Simulation summary

* gas-phase dissociation SnH2(tBu)⁺ → SnH2⁺ (as loosely held pieces) + tBu: ωB97M-V//ωB97X-D3(BJ) (remark: not checked against measurements) dissociation energy at 0 K 2.21 eV
* gas-phase F-loss channel [SiFBrI₂]⁺ → [SiBrI₂]⁺ + F: ωB97M-V//ωB97X-D3(BJ) (remark: not checked against measurements) dissociation energy at 0 K 4.02 eV
* gas-phase dissociation SnH3(OMe)⁻ → SnH2(OMe) + H⁻: ωB97M-V//ωB97X-D3(BJ) (remark: not checked against measurements; the ion is at best metastable) dissociation energy at 0 K 2.36 eV
* unimolecular decomposition Sc(SiH₃)Cl₂⁻ → Cl + Sc(SiH₃)Cl⁻ in vacuum: ωB97M-V//ωB97X-D3(BJ) (remark: not checked against measurements; spin-contaminated) dissociation energy at 0 K 5.63 eV
* the gas-phase dissociation CrO2H(OiPr)⁻ → CrO2H⁻ + OiPr: ωB97M-V//ωB97X-D3(BJ) (remark: not checked against measurements; the double hybrid and the other functionals disagree) dissociation energy at 0 K 3.12 eV
* unimolecular decomposition SbI₃⁻ → I + SbI₂⁻ in vacuum: ωB97M-V//ωB97X-D3(BJ) (remark: not checked against measurements; a ground state's spin is unsure) dissociation energy at 0 K 2.06 eV
* the gas-phase dissociation GaF2(NH2)⁺ → GaF(NH2)⁺ + F: ωB97M-V//ωB97X-D3(BJ) (remark: not checked against measurements) dissociation energy at 0 K 2.91 eV
* dissociation of NbFCl⁻ into NbF and Cl⁻ in the gas phase: ωB97M-V//ωB97X-D3(BJ) (remark: not checked against measurements; a ground state's spin is unsure) dissociation energy at 0 K 2.77 eV